Computed values

formula, space group, theory, E_form [eV/atom]
Al₃Cu₇, "C2/m, #12", r²SCAN, -0.20
RhZrP, "P2₁/m, #11", r²SCAN, -1.38
GdRbSiS₄, "Pnma, #62", r2SCAN+rVV10, -1.65
RbLiMn2I8, P-3, r2SCAN+U+rVV10, -0.81
gadolinium bromide tungstate, "P-1, #2", r²SCAN, -2.71
BaAuAmSe3, Cmcm, r2SCAN+rVV10, -1.60
CeKCsS₃, "C2/c, #15", r2SCAN+rVV10, -1.73
AlIn₂Y₂, "P4/mbm, #127", r²SCAN, -0.53
Pd2ZnAl, Fm-3m, r²SCAN, -0.75
HfRb₂Br₂Cl₄, "I4/mmm, #139", r2SCAN+rVV10, -2.19
Al₂InPt₉, "P4/mmm, #123", r²SCAN, -0.62
PuCuAcO₆, "C2, #5", r2SCAN+U, -2.50
InSr₃, "Immm, #71", r²SCAN, -0.25
TaPa₂Na₃N₆, "C2/m, #12", r²SCAN, -1.30
Np₂SrRb₃O₉, "P3m1, #156", r2SCAN+U, -2.67
CuC₃N₂H₄Cl₃, "P-1, #2", r2SCAN+rVV10, -0.34
La₇NBr₁₂, "R-3, #148", r2SCAN+rVV10, -2.01
C12H12AgN5O5S, P-1, r2SCAN+rVV10, -0.17
RaEuHfZrO6, F-43m, r²SCAN, -3.52
Ag₂Cu₂La₃, "C2/m, #12", r²SCAN, -0.23
AlZnHf, "Imma, #74", r²SCAN, -0.44
OsRb₂Cl₆, "I4/mmm, #139", r2SCAN+rVV10, -1.51
ZrPu₂Na₃S₆, "C2/m, #12", r²SCAN, -1.86
Ni₂CuGe₄O₁₂, "P-1, #2", r2SCAN+U, -1.43